DFT results

1. PdTl2Br4Cl2 [I4/mmm, no. 139]: DFT (LDA) (remark: doubtful: it includes the strain energy of another functional's geometry) formation energy -0.83 eV per atom
2. chalcopyrite AgAlTe2, +1.5% (100) biaxial strain: r²SCAN-L average electron effective mass 0.14 m_0
3. NaInSe2 [I-42d, no. 122], at the lattice parameters of NaInS2: hybrid DFT (HSE06) average electron effective mass 0.23 m_0
4. VPd5 [Cmmm], -1.6% biaxial strain in the (100) plane: DFT-PBEsol density of states within about 0.2 eV of the Fermi energy 1.003 states/eV per atom, spin polarization near the Fermi level 21.61 %, highest spin magnetic moment among all atomic sites 0.448 μ_B, energy relative to the unstrained structure 5.535 meV/atom, mean biaxial stress (tension positive) -4.056 GPa